First-principles data

Experiment gives KI (Fm-3m) a static permittivity of 4.94 (at 1 MHz).
Task: estimate the GGA-PBE result for cubic KI (potassium iodide) (Pm-3m).
Answer: static relative permittivity 10.4

Experimentally, unstrained MgTe (β, wurtzite, P63mc) has a static permittivity of 6.1.
Q: What does GGA-PBEsol give for wurtzite magnesium telluride ((0001) biaxial strain, ε = -4.5%)?
A: The static relative permittivity is 7.8.

Task: estimate the GGA-PBEsol result for monoclinic Mg<sub>3</sub>CdTe<sub>4</sub> (Cm).
Answer: static relative permittivity 8.6

Q: What does GGA-PBEsol give for KMgP (P4/nmm) (-4.5% biaxial strain in the (110) plane, other dimensions held)?
A: The static relative permittivity is 10.1.

Task: estimate the GGA-PBEsol result for Cs2BiSbTe4 (C2/m) (remark: doubtful).
Answer: static relative permittivity 32.5

Task: estimate the GGA-PBE result for CuAu-ordered GaAlN2 (P-4m2).
Answer: static relative permittivity 9.6

Task: estimate the GGA-PBEsol result for vacancy-ordered double perovskite rubidium hexabromostannate (Fm-3m) (under an applied pressure of 4 GPa) (remark: doubtful).
Answer: static relative permittivity 7.1

Task: estimate the GGA-PBEsol result for cubic perovskite CsHgF3 (Pm-3m) (-1.2% biaxial strain in the (001) plane).
Answer: static relative permittivity 15.3

Task: estimate the GGA-PBEsol result for Cs2AgYCl6 (Fm-3m) (+2% biaxial strain in the (001) plane).
Answer: static relative permittivity 13.6

Q: What does GGA-PBE give for rhombohedral BiKTe<sub>2</sub> (R-3m) ((0001) biaxial strain, ε = +0.8%) (remark: doubtful)?
A: The static relative permittivity is 35.6.

Task: estimate the GGA-PBEsol result for orthorhombic CaSr<sub>2</sub>F<sub>6</sub> (Immm) (under an applied pressure of 15 GPa).
Answer: static relative permittivity 5.8

Task: estimate the r²SCAN result for monoclinic Zn<sub>3</sub>CdMg<sub>2</sub>O<sub>6</sub> (Cm).
Answer: static relative permittivity 8.1

Task: estimate the GGA-PBE result for orthorhombic HgMg<sub>3</sub>O<sub>4</sub> (Cmmm) (remark: doubtful).
Answer: static relative permittivity 23.7

When unstrained CaSO4 (anhydrite, Cmcm) is measured, the static permittivity is 6.3 (electromagnetic well-logging value).
Q: What does GGA-PBE give for cubic CaSO<sub>4</sub> (calcium sulfate) (F-43m) (+2% [111] uniaxial strain, lateral dimensions fixed)?
A: The static relative permittivity is 3.5.

When unstrained AlN (P63mc) is measured, the static permittivity is 8.8 (298 K).
Q: What does GGA-PBEsol give for wurtzite aluminum nitride (P6<sub>3</sub>mc) ((10-10) biaxial strain, ε = -1.6%)?
A: The static relative permittivity is 8.6.

In the lab, ZrO2 (tetragonal, P42/nmc) at ambient pressure shows a static permittivity of 26 (ceramic, 298 K, at 100 kHz).
Task: estimate the r²SCAN result for tetragonal zirconia (under an applied pressure of 1.5 GPa).
Answer: static relative permittivity 49.8

In the lab, unstrained AlP (F-43m) shows a static permittivity of 9.8 (300 K).
Task: estimate the revPBE+D3(BJ) result for wurtzite aluminum phosphide (P6<sub>3</sub>mc) ((0001) biaxial strain, ε = -1%).
Answer: static relative permittivity 10.1

When ZrSiO4 (zircon, I41/amd) is measured, the static permittivity is 12 (ceramic, approximate value).
Task: estimate the GGA-PBE result for cubic ZrSiO<sub>4</sub> (zirconium silicate) (F-43m).
Answer: static relative permittivity 4.2

Experiment gives LiI (Fm-3m) a static permittivity of 16.85.
Task: estimate the GGA-PBE result for cubic LiI (lithium iodide) (Fm-3m).
Answer: static relative permittivity 20.9

Task: estimate the GGA-PBEsol result for trigonal MgCdTe<sub>2</sub> (P3m1) ((0001) biaxial strain, ε = -0.8%).
Answer: static relative permittivity 9.3

Measurements on LaLuO3 (perovskite, Pnma) find a static permittivity of 22 (single crystal).
Q: What does GGA-PBE give for LaLuO3 (P3m1)?
A: The static relative permittivity is 23.6.

Measurements on unstrained MgS (rock salt, Fm-3m) find a static permittivity of 11.
Task: estimate the GGA-PBEsol result for MgS (P63mc) (-1.5% biaxial strain in the (11-20) plane).
Answer: static relative permittivity 6.7

Task: estimate the GGA-PBEsol result for orthorhombic AlGa<sub>2</sub>InP<sub>4</sub> (Amm2).
Answer: static relative permittivity 12.6

Q: What does GGA-PBE give for hexagonal GaInBi<sub>2</sub>O<sub>6</sub> (P-6m2)?
A: The static relative permittivity is 57.7.